compound; symmetry; functional; result
Zr3Rh2Ir; Cmmm; r2SCAN; "Rh-site V_zz 1.21 ×10²¹ V/m²; asymmetry parameter of the electric field gradient at Rh 0.30"
TiWC2; R-3m; r2SCAN; "C-site V_zz -0.15 ×10²¹ V/m²; asymmetry parameter of the electric field gradient at C 0.00"